Computed values

[r2SCAN+rVV10] rhombohedral C2Si5 in R3m: calculated energy band gap = 0.00 eV
[RPBE] orthorhombic Zn5SSe3Te in Imm2, ε_biax = +1.6% in the (001) plane, all other strains zero: calculated energy band gap = 0.89 eV
[LDA] trigonal Ga5AlN6 in P3m1: calculated energy band gap = 2.42 eV
[rSCAN] GeSiCSn in R3m, -2% uniaxial strain along [0001]: calculated energy band gap = 0.00 eV